Simulation summary

- low-cristobalite SiO₂(101) (single-silanol coverage: 4.9 nm⁻²), band of the O-H stretch of weakly hydrogen-bonded OH bonded to Si (the 2nd highest in wavenumber of 3 such; one mode per cell) at the reacting site after the step Zr-O-H* + HfCl4 → Zr-O-HfCl3* + HCl (earlier: ZrCl4 binds at O-H and loses Cl as HCl, then H2O replaces the grafted group's Cl with OH, releasing HCl (three times)), supercell cross-section 1.6 nm²: PBEsol (remark: such values missed their lab check in r2SCAN+rVV10; the product may have lower forms) harmonic wavenumber 3536 cm-1